compound; space group; system; functional; result; experimental value
NbWAl10; P312; +0.75% biaxial strain in the (0001) plane; DFT (PBE); "cell parameter a 4.994 Å; lattice parameter c 8.943 Å; mass per unit volume 4.700 g/cm³; mean NN distance 2.773 Å; shortest bond length from Nb to its first coordination sphere 2.806 Å; distance from Nb to its farthest first-shell neighbor 2.883 Å"; -
Ho4MnS7; No. 8; -; DFT (PBE); "cell parameter a 12.48 Å; b lattice parameter 3.787 Å; lattice parameter c 11.41 Å; lattice parameter β (conventional cell) 105.0 degrees"; -
CuSn3O4; No. 99; ε_biax = +1% in the (001) plane; rev-vdW-DF2; "cell parameter a 3.883 Å; lattice parameter c 8.956 Å; mass per unit volume 5.949 g/cm³; mean NN distance 2.147 Å; shortest bond length from Sn to its first coordination sphere 2.247 Å; distance from Sn to its farthest first-shell neighbor 2.269 Å"; -
YCrGe2; No. 63; -; DFT (PBEsol); "cell parameter a 4.183 Å; b lattice parameter 16.17 Å; lattice parameter c 4.536 Å; mass per unit volume 6.194 g/cm³; mean NN distance 2.545 Å"; -
rhombohedral LaFeO3; No. 167; FM spin arrangement; DFT (PBE); "cell parameter a 5.558 Å; lattice parameter c 13.32 Å; mass per unit volume 6.784 g/cm³; mean NN distance 2.073 Å"; LaFeO3 (orthorhombic perovskite, Pbnm setting, Pnma): density = 6.656 g/cm³ (X-ray density)
Fe3RhCo2; No. 51; -; DFT (PBE); "cell parameter a 5.805 Å; b lattice parameter 2.895 Å; lattice parameter c 8.726 Å; mass per unit volume 8.794 g/cm³; mean NN distance 2.485 Å; shortest bond length from Co to its first coordination sphere 2.448 Å"; -
B20 CoSi; No. 198; -; DFT (PBEsol); "cell parameter a 4.386 Å; mass per unit volume 6.849 g/cm³; mean NN distance 2.298 Å; closest interatomic contact involving cobalt 2.298 Å"; a = 4.438 Å (B20 (FeSi type)), density = 6.5 g/cm³ (B20)
Y2TaNbO8; No. 5; ε_biax = +2.4% in the (010) plane; DFT (PBEsol); "cell parameter a 7.126 Å; b lattice parameter 10.71 Å; lattice parameter c 5.168 Å; mass per unit volume 6.445 g/cm³; mean NN distance 1.974 Å; shortest bond length from Y to its first coordination sphere 2.338 Å"; -
Li4AlTaO6; No. 38; ε_biax = +3% in the (100) plane; DFT (PBEsol); "cell parameter a 3.905 Å; b lattice parameter 10.64 Å; lattice parameter c 6.362 Å; mass per unit volume 4.168 g/cm³; mean NN distance 1.886 Å; shortest bond length from Li to its first coordination sphere 1.965 Å"; -
MnTiO2Br2; No. 25; ε_biax = -1% in the (001) plane; rev-vdW-DF2; "cell parameter a 3.408 Å; b lattice parameter 3.748 Å; lattice parameter c 8.658 Å; mass per unit volume 4.423 g/cm³; mean NN distance 2.166 Å; shortest bond length from O to its first coordination sphere 1.902 Å"; -
Ni2BO3F; No. 62; -; PBE+U; "cell parameter a 9.347 Å; b lattice parameter 3.113 Å; lattice parameter c 9.501 Å"; -
Ba2ZrSnO6; P4/mmm; -; DFT (PBEsol); "cell parameter a 5.854 Å; lattice parameter c 4.170 Å; mass per unit volume 6.746 g/cm³; mean NN distance 2.241 Å; shortest bond length from Zr to its first coordination sphere 2.078 Å; distance from Zr to its farthest first-shell neighbor 2.085 Å"; -
Ge3Si3N8; No. 174; -; DFT (PBE); "cell parameter a 7.891 Å; lattice parameter c 3.017 Å; mass per unit volume 4.228 g/cm³; mean NN distance 1.776 Å"; -
TaNbO5; No. 6; ε_biax = -0.8% in the (001) plane; DFT (PBEsol); "cell parameter a 3.807 Å; b lattice parameter 3.822 Å; lattice parameter c 6.810 Å; mass per unit volume 6.168 g/cm³; mean NN distance 1.909 Å; shortest bond length from Nb to its first coordination sphere 1.870 Å"; -
Ti5CN4; No. 71; ε_[001] = -1.6%, uniaxial; DFT (PBE); "cell parameter a 3.031 Å; b lattice parameter 4.271 Å; lattice parameter c 14.86 Å; mass per unit volume 5.308 g/cm³; mean NN distance 2.115 Å; shortest bond length from N to its first coordination sphere 2.113 Å"; -
ZrNb2V3N6; P3m1; -1% uniaxial strain along [0001]; DFT (PBE); "cell parameter a 2.930 Å; lattice parameter c 15.92 Å; mass per unit volume 7.212 g/cm³; mean NN distance 2.132 Å; shortest bond length from N to its first coordination sphere 2.074 Å; distance from N to its farthest first-shell neighbor 2.468 Å"; -
Hf2ZrNbN4; P2/m; -1.2% biaxial strain in the (001) plane; DFT (PBE); "cell parameter a 5.463 Å; b lattice parameter 3.153 Å; lattice parameter c 5.612 Å; mass per unit volume 10.85 g/cm³; mean NN distance 2.235 Å; shortest bond length from Hf to its first coordination sphere 2.217 Å"; -
Al2SeS; No. 156; ε_biax = +3% in the (0001) plane; r2SCAN+D3(BJ); "cell parameter a 3.756 Å; lattice parameter c 31.72 Å; mass per unit volume 2.827 g/cm³; mean NN distance 2.405 Å; shortest bond length from Al to its first coordination sphere 2.364 Å; distance from Al to its farthest first-shell neighbor 2.572 Å"; -
In5AlP5As; No. 156; ε_[1-100] = +1.6%, uniaxial; DFT (PBEsol); "cell parameter a 4.175 Å; lattice parameter c 20.19 Å; mass per unit volume 4.577 g/cm³; mean NN distance 2.509 Å; shortest bond length from In to its first coordination sphere 2.539 Å; distance from In to its farthest first-shell neighbor 2.622 Å"; -
Na3AuO2; R-3c; -; DFT (PBE); "cell parameter a 6.959 Å; lattice parameter c 14.36 Å; mass per unit volume 4.929 g/cm³; mean NN distance 2.192 Å"; -
T′-Pr2CuO4; I4/mmm; -; DFT (PBE); "cell parameter a 3.970 Å; lattice parameter c 11.93 Å; mass per unit volume 7.231 g/cm³; mean NN distance 2.189 Å; shortest bond length from Cu to its first coordination sphere 1.985 Å; distance from Cu to its farthest first-shell neighbor 1.985 Å"; a = 3.948 Å (T', single crystal)
Hg2SSe; No. 156; -; DFT (PBE); "cell parameter a 4.336 Å; lattice parameter c 7.100 Å; mass per unit volume 7.357 g/cm³; mean NN distance 2.630 Å; shortest bond length from Se to its first coordination sphere 2.688 Å; distance from Se to its farthest first-shell neighbor 2.720 Å"; -
SbInSeTe2; -; isolated sheet; DFT (PBEsol); "cell parameter a 4.147 Å; mean NN distance 2.907 Å; height difference Δz between the highest and lowest atoms 6.754 Å"; -
VSn4S9Se; No. 156; -; PBE+D3(BJ); "cell parameter a 3.609 Å; lattice parameter c 28.83 Å; mass per unit volume 4.562 g/cm³; mean NN distance 2.545 Å; shortest bond length from V to its first coordination sphere 2.402 Å; distance from V to its farthest first-shell neighbor 2.577 Å"; -